Simulation summary

SiO<sub>2</sub>(101) (α-cristobalite, 4.9 single silanols/nm²), band of the bend of OH bonded to Si (mixed with the Si-O stretch of OH bonded to Si; motion of the slab's own bonds; one mode per cell) at the reacting site before the step O-H* + RuCp2 → O-Ru(C5H5)* + CpH, slab model with a cell area of 1.6 nm² / r2SCAN+rVV10 (remark: such values missed their lab check in r2SCAN+rVV10) / harmonic frequency ω 983 cm⁻¹